Calculated properties

## V<sub>4</sub>AgCu<sub>3</sub>O<sub>12</sub> (Im-3)
PET-MAD-S 1.6 (machine-learned potential) results
remark: doubtful: the cell and its end members may not have kept one structure
alloy formation enthalpy from the Im-3 parent compounds CuVO<sub>3</sub> and AgVO<sub>3</sub>: -44.60 meV per atom

## CuAgV2O6 (Immm)
r²SCAN results
remark: doubtful: the cell and its end members may not have kept one structure
alloy formation enthalpy from the Im-3 parent compounds CuVO<sub>3</sub> and AgVO<sub>3</sub>: -12.02 meV per atom